The point defect I_Sb in Al₄Sb₃As (P4̄3m, no. 215) (alloy with ordered site occupancies) was studied in r2SCAN+rVV10, where its QTAIM charge of the I atom with the defect in the +2 charge state equals -0.82 e, its QTAIM charge of the I atom with the defect in the +1 charge state equals -0.81 e and its QTAIM charge of the I atom with the defect in the 0 charge state equals -0.81 e.